Simulation summary

[DFT-LDA] BaAl4 (space group I4/mmm): density of states within about 0.2 eV of the Fermi level = 0.288 states/eV per atom